Calculated properties

At the PBEsol+DMFT level, Zr2TiNbN4 (space group P3m1) shows a maximum PM-phase persistent d-shell moment of 0.138 μ_B, a maximum short-time (τ = 0) d-shell moment of 1.578 μ_B and a quasiparticle mass enhancement factor m*/m_b of 1.093.
According to PBEsol+DMFT, Fe₄CoSn (space group P4/mmm) has a maximum PM-phase persistent d-shell moment of 2.358 μ_B and a maximum short-time (τ = 0) d-shell moment of 2.650 μ_B.
At the PBEsol+DMFT level, Mn3Pt2 (space group P4/mmm) (remark: not the ground state) shows a maximum PM-phase persistent d-shell moment of 3.852 μ_B and a maximum short-time (τ = 0) d-shell moment of 3.967 μ_B.
At the PBEsol+DMFT level, WC-type molybdenum mononitride shows a maximum PM-phase persistent d-shell moment of 0.098 μ_B, a maximum short-time (τ = 0) d-shell moment of 1.699 μ_B and a quasiparticle mass enhancement factor m*/m_b of 1.110.
According to PBEsol+DMFT, NiAg₅ (space group Cmmm) has a maximum PM-phase persistent d-shell moment of 0.453 μ_B, a maximum short-time (τ = 0) d-shell moment of 0.992 μ_B and a quasiparticle mass enhancement factor m*/m_b of 2.016.
According to PBEsol+DMFT, Ba₂NiAgAs₂ (space group P6̄m2) has a maximum PM-phase persistent d-shell moment of 0.518 μ_B, a maximum short-time (τ = 0) d-shell moment of 0.998 μ_B and a quasiparticle mass enhancement factor m*/m_b of 2.579.
According to PBEsol+DMFT, Sc₂Co (space group I4/mcm) has a maximum PM-phase persistent d-shell moment of 0.081 μ_B, a maximum short-time (τ = 0) d-shell moment of 1.407 μ_B and a quasiparticle mass enhancement factor m*/m_b of 1.056.
According to PBEsol+DMFT, Ni₂PdS₄ (space group Cmmm) (at 6 GPa) has a maximum PM-phase persistent d-shell moment of 0.221 μ_B, a maximum short-time (τ = 0) d-shell moment of 1.105 μ_B and a quasiparticle mass enhancement factor m*/m_b of 1.409.
According to PBEsol+DMFT, MoRuIrO₆ (space group P3m1) ((0001) in-plane biaxial strain of -1%) has a maximum PM-phase persistent d-shell moment of 1.818 μ_B and a maximum short-time (τ = 0) d-shell moment of 2.161 μ_B.
At the PBEsol+DMFT level, FeC₂N₂S₂ (space group C2/m) (remark: not the ground state) shows a maximum PM-phase persistent d-shell moment of 3.762 μ_B and a maximum short-time (τ = 0) d-shell moment of 3.804 μ_B.
At the PBEsol+DMFT level, Fe4Ir (space group I4/m) (+2% uniaxial strain along [110]) shows a maximum PM-phase persistent d-shell moment of 2.221 μ_B and a maximum short-time (τ = 0) d-shell moment of 2.586 μ_B.
At the PBEsol+DMFT level, Co₃Al (space group I4/mmm) shows a maximum PM-phase persistent d-shell moment of 1.492 μ_B, a maximum short-time (τ = 0) d-shell moment of 1.822 μ_B and a quasiparticle mass enhancement factor m*/m_b of 3.813.
According to PBEsol+DMFT, TaW₅Ti₂ (space group I4/mmm) has a maximum PM-phase persistent d-shell moment of 0.128 μ_B, a maximum short-time (τ = 0) d-shell moment of 1.591 μ_B and a quasiparticle mass enhancement factor m*/m_b of 1.045.
At the PBEsol+DMFT level, γ′-TaCo₃ ((001) in-plane biaxial strain of +1.5%) shows a maximum PM-phase persistent d-shell moment of 0.267 μ_B, a maximum short-time (τ = 0) d-shell moment of 1.452 μ_B and a quasiparticle mass enhancement factor m*/m_b of 1.506.
According to PBEsol+DMFT, Fe₂Pd₃Zn (space group P4/mmm) has a maximum PM-phase persistent d-shell moment of 2.821 μ_B and a maximum short-time (τ = 0) d-shell moment of 2.945 μ_B.
According to PBEsol+DMFT, Sr3FeNb2O9 (space group P-3m1) has a maximum PM-phase persistent d-shell moment of 3.781 μ_B and a maximum short-time (τ = 0) d-shell moment of 3.818 μ_B.
At the PBEsol+DMFT level, Hf₂TiMnAl₃ (space group P6mm) (-2% [112̄0] uniaxial strain) shows a maximum PM-phase persistent d-shell moment of 1.937 μ_B, a maximum short-time (τ = 0) d-shell moment of 2.723 μ_B and a quasiparticle mass enhancement factor m*/m_b of 2.309.
At the PBEsol+DMFT level, delafossite PdCoO₂ (space group R3̄m) (at 2.5 GPa) shows a maximum PM-phase persistent d-shell moment of 0.057 μ_B, a maximum short-time (τ = 0) d-shell moment of 1.029 μ_B and a quasiparticle mass enhancement factor m*/m_b of 1.218.
At the PBEsol+DMFT level, MoAlB₄ (space group P6/mmm) shows a maximum PM-phase persistent d-shell moment of 0.133 μ_B, a maximum short-time (τ = 0) d-shell moment of 1.716 μ_B and a quasiparticle mass enhancement factor m*/m_b of 1.086.
According to PBEsol+DMFT, Ru₂Co₃ (space group C2/m) has a maximum PM-phase persistent d-shell moment of 0.851 μ_B, a maximum short-time (τ = 0) d-shell moment of 1.645 μ_B and a quasiparticle mass enhancement factor m*/m_b of 1.965.
At the PBEsol+DMFT level, CoPt5 (space group P-62m) shows a maximum PM-phase persistent d-shell moment of 1.670 μ_B, a maximum short-time (τ = 0) d-shell moment of 1.950 μ_B and a quasiparticle mass enhancement factor m*/m_b of 2.061.
At the PBEsol+DMFT level, ferrous telluride (space group P6₃/mmc) (constrained to the PdTe lattice) shows a maximum PM-phase persistent d-shell moment of 2.377 μ_B and a maximum short-time (τ = 0) d-shell moment of 2.640 μ_B.
According to PBEsol+DMFT, Y₃LuCo₄C₄ (space group I4̄2m) has a maximum PM-phase persistent d-shell moment of 0.656 μ_B, a maximum short-time (τ = 0) d-shell moment of 1.540 μ_B and a quasiparticle mass enhancement factor m*/m_b of 2.185.
At the PBEsol+DMFT level, VMoSSe3 (space group P3m1) (on the lattice of NbMoSSe3) shows a maximum PM-phase persistent d-shell moment of 0.611 μ_B, a maximum short-time (τ = 0) d-shell moment of 1.881 μ_B and a quasiparticle mass enhancement factor m*/m_b of 1.632.
At the PBEsol+DMFT level, Cr2NiPt5 (space group I4/mmm) shows a maximum PM-phase persistent d-shell moment of 3.462 μ_B and a maximum short-time (τ = 0) d-shell moment of 3.722 μ_B.
According to PBEsol+DMFT, palladium has a maximum PM-phase persistent d-shell moment of 0.139 μ_B, a maximum short-time (τ = 0) d-shell moment of 0.740 μ_B and a quasiparticle mass enhancement factor m*/m_b of 1.299.
At the PBEsol+DMFT level, L12 MnNi₃ (space group Pm3̄m) (+1% [110] uniaxial strain) shows a maximum PM-phase persistent d-shell moment of 3.446 μ_B and a maximum short-time (τ = 0) d-shell moment of 3.626 μ_B.
At the PBEsol+DMFT level, Ni₇Cu (space group Fm3̄m) (constrained to the Pd₇Cu lattice) shows a maximum PM-phase persistent d-shell moment of 0.642 μ_B, a maximum short-time (τ = 0) d-shell moment of 1.053 μ_B and a quasiparticle mass enhancement factor m*/m_b of 5.037.
According to PBEsol+DMFT, NbAlN₂ (space group P3m1) has a maximum PM-phase persistent d-shell moment of 0.143 μ_B, a maximum short-time (τ = 0) d-shell moment of 1.635 μ_B and a quasiparticle mass enhancement factor m*/m_b of 1.112.
According to PBEsol+DMFT, FeAsSiO (space group P4mm) (remark: not the ground state) has a maximum PM-phase persistent d-shell moment of 3.673 μ_B and a maximum short-time (τ = 0) d-shell moment of 3.713 μ_B.
At the PBEsol+DMFT level, monoclinic wolframite scandium orthoniobate shows a maximum PM-phase persistent d-shell moment of 0.043 μ_B and a maximum short-time (τ = 0) d-shell moment of 1.352 μ_B.
At the PBEsol+DMFT level, Li₃CoO₄ (space group Cmmm) (remark: not the ground state) shows a maximum PM-phase persistent d-shell moment of 1.737 μ_B and a maximum short-time (τ = 0) d-shell moment of 2.163 μ_B.